Simulation summary

* Sn$_3$Se$_4$(001) surface (space group C2/m), 12.4 Å film: HISS conduction band minimum below the vacuum level 5.0 eV
* Sr2MnO3Cl (space group P4/nmm), (100) surface, 5.8 Å film: HISS (remark: doubtful: this k-mesh is coarse for a metal) conduction band minimum below the vacuum level 2.7 eV
* MgCdZnSe$_3$(10$\bar{1}$0) surface (space group P6$_3$mc), 7.2 Å film: DFT (PBEsol) conduction band minimum below the vacuum level 4.0 eV
* BaInTaO5 (space group C2/c), (010) surface, 9.7 Å film: DFT (PBEsol) conduction band minimum below the vacuum level 4.3 eV